Computed values

When Sn2NF4Br (space group Pmmm) is calculated with PET-MAD-S 1.6 (machine-learned potential), the shear modulus (Hill average) is 28.11 GPa and the Young's modulus (Hill average) is 74.71 GPa.
As measured, ZnS (F-43m) has a shear modulus of 31.2 GPa (β), a Young's modulus of 74.5 GPa (Cleartran), a C11 of 104 GPa (cubic, single crystal), a C12 of 62.7 GPa (zinc blende), a C44 of 43.6 GPa (sphalerite, single crystal, 298 K) and a Poisson's ratio of 0.31 (cubic, polycrystal, 293 K). When zinc-blende ZnS is calculated with Stillinger-Weber (force field), the shear modulus (Hill average) is 21.84 GPa, the Young's modulus (Hill average) is 59.99 GPa, the elastic constant C11 is 104.6 GPa, the elastic constant C12 is 66.18 GPa, the elastic constant C44 is 23.81 GPa and the Poisson's ratio (Hill average) is 0.373.
When ordered InSe0.75S0.25 (space group P-3m1) (P-3m1 atomic arrangement with 17% mixed pairs) is calculated with PET-OMAD-S+D3(BJ) (machine-learned potential), the shear modulus (Hill average) is 17.46 GPa, the Young's modulus (Hill average) is 45.11 GPa, the highest zone-centre vibration of the computed cell is 271.2 cm⁻¹, the energy relative to the P3m1 order is 0.219 meV/atom and the Poisson's ratio (Hill average) is 0.292.
When GaAl6SbAs6 (space group Imm2) is calculated with PET-OMAD-S+D3(BJ) (machine-learned potential), the shear modulus (Hill average) is 34.50 GPa, the Young's modulus (Hill average) is 88.69 GPa, the Poisson's ratio (Hill average) is 0.285, the Vickers hardness (empirical estimate) is 5.209 GPa, the longitudinal speed of sound in a polycrystal is 5.268 km/s and the transverse speed of sound in a polycrystal is 2.886 km/s.
We ran PET-OMAD-S (machine-learned potential) on Zr2WMoN4 (space group Cm) and found that its shear modulus (Hill average) is 163.3 GPa, its Young's modulus (Hill average) is 410.7 GPa, its Poisson's ratio (Hill average) is 0.258, its longitudinal speed of sound in a polycrystal is 7.130 km/s, its transverse speed of sound in a polycrystal is 4.075 km/s and its elastic Debye temperature is 607.3 K.
We ran PBE+SOC on rock-salt BaSe (space group Fm-3m) and found that its shear modulus (Hill average) is 22.27 GPa, its Young's modulus (Hill average) is 55.80 GPa, its elastic constant C11 is 85.28 GPa, its elastic constant C12 is 13.84 GPa, its elastic constant C44 is 16.07 GPa and its Poisson's ratio (Hill average) is 0.253.
We ran PET-OMat-S (machine-learned potential) on CuGaS2 (space group P4/mmm) and found that its shear modulus (Hill average) is 40.91 GPa, its Young's modulus (Hill average) is 106.0 GPa, its elastic constant C11 is 135.8 GPa, its elastic constant C12 is 58.47 GPa, its elastic constant C13 is 58.02 GPa and its elastic constant C33 is 155.0 GPa.
When SrHfPt2 (space group Amm2) is calculated with PET-OMAD-S (machine-learned potential), the shear modulus (Hill average) is 29.62 GPa, the Young's modulus (Hill average) is 76.44 GPa, the Poisson's ratio (Hill average) is 0.290, the longitudinal speed of sound in a polycrystal is 2.811 km/s, the transverse speed of sound in a polycrystal is 1.528 km/s and the elastic Debye temperature is 182.6 K.
When NiCd2ZnSe4 (space group Pm) is calculated with MACE-MPA-0 (machine-learned potential), the shear modulus (Hill average) is 13.78 GPa and the Young's modulus (Hill average) is 37.63 GPa.
When MoCrSb4 (space group P2/m) is calculated with PET-OMat-S (machine-learned potential), the shear modulus (Hill average) is 34.56 GPa and the Young's modulus (Hill average) is 85.14 GPa.
When Y2ScAlN4 (space group R-3m) is calculated with MACE-MPA-0 (machine-learned potential), the shear modulus (Hill average) is 112.1 GPa, the Young's modulus (Hill average) is 280.0 GPa, the elastic constant C11 is 338.1 GPa, the elastic constant C12 is 123.2 GPa, the elastic constant C13 is 84.41 GPa and the elastic constant C33 is 413.2 GPa.
When SrCuGaP2 (space group I-4m2) is calculated with PET-OMat-S (machine-learned potential), the shear modulus (Hill average) is 23.71 GPa, the Young's modulus (Hill average) is 62.97 GPa, the elastic constant C11 is 141.1 GPa, the elastic constant C12 is 22.25 GPa, the elastic constant C13 is 32.42 GPa and the elastic constant C33 is 97.66 GPa.
When Sn6S5Se (space group P-3m1) is calculated with LDA, the shear modulus (Hill average) is 36.69 GPa, the Young's modulus (Hill average) is 92.37 GPa, the elastic constant C11 is 111.2 GPa, the elastic constant C12 is 32.02 GPa, the elastic constant C13 is 48.78 GPa and the elastic constant C33 is 92.72 GPa.
In the lab, WN (phase not stated) shows a Young's modulus of 390 GPa (single crystal). When WN (space group P6_3/mmc) is calculated with PET-OMat-S (machine-learned potential), the shear modulus (Hill average) is 129.1 GPa, the Young's modulus (Hill average) is 348.2 GPa, the energy relative to the wurtzite structure is 187.5 meV/atom, the Poisson's ratio (Hill average) is 0.348, the longitudinal speed of sound in a polycrystal is 5.888 km/s and the transverse speed of sound in a polycrystal is 2.841 km/s.
We ran MACE-MPA-0 (machine-learned potential) on FeGe2SeTe2 (space group P3m1) (remark: not the ground state) and found that its shear modulus (Hill average) is 10.98 GPa, its Young's modulus (Hill average) is 30.24 GPa, its elastic constant C11 is 78.22 GPa, its elastic constant C12 is 24.06 GPa, its elastic constant C13 is 29.54 GPa and its elastic constant C33 is 50.02 GPa.
We ran PET-MAD-S 1.6 (machine-learned potential) on HfTa3Si2Ge2 (space group Pm) and found that its shear modulus (Hill average) is 84.66 GPa, its Young's modulus (Hill average) is 219.5 GPa, its Poisson's ratio (Hill average) is 0.296, its longitudinal speed of sound in a polycrystal is 4.944 km/s, its transverse speed of sound in a polycrystal is 2.660 km/s and its elastic Debye temperature is 350.8 K.